r2SCAN+rVV10 gives the band of the O-H stretch of hydrogen-bonded OH2 bonded to Y (one mode per cell) at the reacting site before the step Y-O-H* + HfCl4 → Y-O-HfCl3* + HCl (earlier: YCp3 binds at O-H and loses Cp as CpH, then H2O replaces the grafted group's Cp with OH, releasing CpH (twice)) on α-cristobalite SiO2(101) surface with 4.9 single silanol groups per nm² (cell covering 1.6 square nanometres) (remark: not checked against measurements; one OH had gained or lost an atom beforehand, which the equation doesn't show; noisy force constants) an infrared intensity (per cell, field normal to the surface) of 140 km/mol.
r2SCAN+rVV10 gives trisilylamine adsorbed on fluorinated rutile TiO2(110), with 5.2 terminal F and 5.2 bridging F per nm² (molecular adsorption, coverage 0.87 nm⁻²) (remark: not checked against measurements; the gap nearly closes, so it's sensitive to the cell and method; depends on the slab's thickness; the surface is metastable, as it has a lower form; at best metastable, as a reacted form is lower in r2SCAN+rVV10) an adsorption energy (negative if bound) of -0.42 eV.
r2SCAN+rVV10 gives the reaction C2H5* → H* + C2H4(g) (β-hydride elimination; the group's β H atom goes to a surface Sb atom that is three or more bonds from its site) at two bonded surface atoms (In-C2H5 and bare Sb) on otherwise adsorbate-free InSb(110) surface (cell cross-section 1.80 nm² parallel to the surface) (remark: the initial surface has a lower form) a zero-point correction to the reaction energy (to the separated products) of -0.18 eV.
CCSD(T)//ωB97X-D3(BJ) predicts that the process e⁻ + Y(NCO)3 → Y(NCO)2⁻ + NCO (DEA, gas phase) (remark: not checked against measurements) has a thermochemical threshold energy at 0 K of 3.55 eV.
rev-vdW-DF2//r2SCAN+rVV10 predicts that aniline adsorbed on bare 4H-SiC(11-20) (molecular adsorption, coverage 0.93 nm⁻²) (remark: the same calculation in r2SCAN+rVV10 missed its lab check) has an adsorption energy (negative if bound) of -4.39 eV.
G0W0@ωB97X-D3(BJ)//ωB97X-D3(BJ) gives gaseous GaOF (name: fluorooxogallium) (remark: not checked against measurements) a binding energy of occupied level 8 (counted from the highest, with levels of like energy grouped) of 37.4 eV.
r2SCAN on r2SCAN+rVV10 geometries predicts that a freestanding (001)-oriented antipolar Pbca HfO2 thin film with a thickness of 6 cation layers ((hkl) on the 10.0 × 5.2 × 5.0 Å cell, no adsorbates, 1 La replacing Hf plus 1 H interstitial per 52 Å² in-plane cell, dopants in the outermost cation plane) (remark: the same calculation in r2SCAN+rVV10 missed its lab check; includes a rearrangement of a face with the dopants in the middle) has a segregation energy from the film's middle (negative if favorable) of -2.802 eV per La.
RPBE + harmonic transition-state theory on rescaled r2SCAN geometries and vibrations predicts that diffusion of interstitial phosphorus in niobium trialuminide (NbAl3) (I4/mmm) (fastest direction, in the (001) plane, at 1 bar P2, assuming a dilute solution and no compound formation) (remark: not checked against measurements) has a log10 of the permeability in atoms/(m s) (100 °C) of -34.2, a log10 of the permeability in atoms/(m s) (400 °C) of -11.1 and a log10 of the permeability in atoms/(m s) (800 °C) of -0.3.
ωB97M-V/C-PCM//B3LYP-D4 gives the aqueous cleavage of the Si-O bond of Si(OSi(OH)3)2(OH)-OSi(OH)3 (a cluster model of SiO2) by water (helped by H3PO4) (extra explicit waters: 3, etchant: 1 M, mechanism: associative, path: alternative to the lowest found) (remark: this method missed its lab check) a Gibbs energy barrier at 25 °C (largest rise from the reactants or any minimum reached first) of 91.3 kJ/mol.
DFT (r2SCAN) predicts that one S atom captured by the Si monovacancy in tantalum disilicide (TaSi2) (P6222) (S neighboring 5 Ta and 7 Si, vacancy creation included, reference states: S2(g) for added S, elemental silicon for removed Si) (remark: not checked against measurements) has a solution energy (without zero-point energy) of 0.38 eV and a solution energy (with zero-point energy) of 0.41 eV.
r2SCAN on HSE06 geometries gives the fluorine–aluminum complex (F_{O}–Al_{Hf}) in ferroelectric orthorhombic hafnium dioxide (charge +1, spin 1/2, on the O site with 3 Hf at a mean 2.10 Å, about C1 symmetry, nucleus: F with 2 Hf at 2.10 to 2.24 Å and 1 Al at 2.32 Å, part of the defect, 2.92 Å from the atom with the most spin) (remark: a lower, rearranged state exists; the electron may be partly the host's own) a net spin on the atom (in its Voronoi cell) of -0.001 electrons.
HSE06 at r2SCAN's lattice gives the silicon–lithium complex (Si_{Ga}–Li_{Ga}) in monoclinic gallia (charge -1, at a 4-fold site of Ga and a 6-fold site of Ga, C1 symmetry, local vibrational mode: the 3rd highest of 4, mainly a stretch of O-Si) (remark: its lab check passed, but had no case like this) a harmonic wavenumber of 869 cm-1.